## Na4Li11Nb5O20 (space group I-4)
hybrid DFT (HSE06) results
ρ_calc: 3.24 g cm⁻³

## Ba5PbP2 (space group C2/c)
r2SCAN+rVV10 results
ρ_calc: 5.08 g cm⁻³
formation energy with respect to competing phases: 8 meV atom⁻¹
atomisation energy per atom: 3.72 eV per atom

## MgWO4 (space group F-43m)
DFT-PBE results
ρ_calc: 2.81 g cm⁻³
atomisation energy per atom: 6.17 eV per atom
measured: MgWO4 (P2/c): density 6.89 g/cm³

## Mn3Al (space group Pm-3m)
DFT (r2SCAN) results
ρ_calc: 5.64 g cm⁻³
atomisation energy per atom: 3.46 eV per atom
DOS at E_F: 0.706 per eV per atom

## KMnAsO4 (space group R-3)
DFT (r2SCAN) results
ρ_calc: 3.50 g cm⁻³
formation energy with respect to competing phases: 0 meV atom⁻¹
atomisation energy per atom: 4.45 eV per atom

## TaGa3 (space group I4/mmm)
DFT (r2SCAN) results
ρ_calc: 10.41 g cm⁻³
atomisation energy per atom: 4.32 eV per atom
DOS at E_F: 0.16 per eV per atom

## CsAgTe (space group P63/mmc)
r2SCAN+rVV10 results
ρ_calc: 5.57 g cm⁻³
formation energy with respect to competing phases: -31 meV atom⁻¹
atomisation energy per atom: 2.92 eV per atom

## AgBiS2 (space group C2)
r2SCAN+D4 results
ρ_calc: 6.84 g cm⁻³
measured: AgBiS2 (matildite, P-3m1): density 7.07 g/cm³

## CsNaAu2S2 (space group Cmme)
r2SCAN+rVV10 results
ρ_calc: 6.31 g cm⁻³
formation energy with respect to competing phases: 79 meV atom⁻¹
atomisation energy per atom: 3.35 eV per atom

## BaMgTe2 (space group Pnma)
r2SCAN+rVV10 results
ρ_calc: 4.77 g cm⁻³
formation energy with respect to competing phases: 29 meV atom⁻¹
atomisation energy per atom: 3.81 eV per atom

## NaTl2Bi (space group P4/mmm)
DFT (r2SCAN) results
ρ_calc: 9.07 g cm⁻³
atomisation energy per atom: 2.04 eV per atom
DOS at E_F: 0.61 per eV per atom

## Cs2CaH4 (space group I4/mmm)
r2SCAN+rVV10 results
ρ_calc: 3.24 g cm⁻³
formation energy with respect to competing phases: -4 meV atom⁻¹
atomisation energy per atom: 2.35 eV per atom

## Co2SnSe4 (space group P-42m)
DFT (r2SCAN) results
ρ_calc: 5.32 g cm⁻³
atomisation energy per atom: 3.60 eV per atom

## Cs2ReSe4 (space group Pnma)
r2SCAN+rVV10 results
ρ_calc: 5.18 g cm⁻³
formation energy with respect to competing phases: 63 meV atom⁻¹
atomisation energy per atom: 3.75 eV per atom
DOS at E_F: 0.47 per eV per atom

## CuAuO2 (space group P63/mmc)
DFT (r2SCAN) results
ρ_calc: 10.37 g cm⁻³
atomisation energy per atom: 3.74 eV per atom
DOS at E_F: 0.30 per eV per atom

## CaAgSi2 (space group Cmcm)
DFT (r2SCAN) results
ρ_calc: 4.32 g cm⁻³
formation energy with respect to competing phases: 42 meV atom⁻¹
atomisation energy per atom: 3.92 eV per atom
DOS at E_F: 0.22 per eV per atom

## SrSnS2 (space group P41212)
r2SCAN+rVV10 results
ρ_calc: 4.29 g cm⁻³
formation energy with respect to competing phases: 59 meV atom⁻¹
atomisation energy per atom: 4.34 eV per atom

## W4Re3B3 (space group P63mc), spin-paired calculation
DFT (r2SCAN) results
ρ_calc: 17.80 g cm⁻³
atomisation energy per atom: 7.55 eV per atom
DOS at E_F: 0.43 per eV per atom

## MnRhZn (space group I4mm)
DFT (r2SCAN) results
ρ_calc: 8.90 g cm⁻³
atomisation energy per atom: 3.78 eV per atom
DOS at E_F: 0.361 per eV per atom

## Cs2MgMnF6 (space group R-3m)
r2SCAN+U results
ρ_calc: 4.63 g cm⁻³
formation energy with respect to competing phases: 4 meV atom⁻¹

## KO (space group P-62m)
DFT-PBE results
ρ_calc: 2.42 g cm⁻³
formation energy with respect to competing phases: 24 meV atom⁻¹
atomisation energy per atom: 3.02 eV per atom
measured: KO (Cmce): density 2.4 g/cm³

## Cs3NiO4 (space group I-42m)
r2SCAN+U results
ρ_calc: 4.50 g cm⁻³
formation energy with respect to competing phases: 178 meV atom⁻¹

## GdScRu6C2 (space group Fm-3m)
DFT (r2SCAN) results
ρ_calc: 10.00 g cm⁻³
atomisation energy per atom: 6.33 eV per atom
DOS at E_F: 0.47 per eV per atom

## Sr2Mn2O5 (space group Pbam)
DFT (r2SCAN) results
ρ_calc: 5.41 g cm⁻³
formation energy with respect to competing phases: -34 meV atom⁻¹
atomisation energy per atom: 5.33 eV per atom